- hydroxylated alpha-Al₂O₃ (1-102) carrying 4.1 × 10¹⁴ terminal and 4.1 × 10¹⁴ bridging OH per cm², gain peak (mostly the antisymmetric C-H stretch of CH3 bonded to Si; the higher in wavenumber of 2 such) in the infrared difference spectrum (after less before, reacting groups only, field normal to the surface, 20 cm-1 line width) of the step O-H* + SiMe3(NMe2) → O-SiMe3* + HNMe2, cell area 1.2 nm²: r²SCAN+rVV10 (remark: not checked against measurements; the product may have lower forms) ΔI_IR gained per cell (equal-height single line) 17 km/mol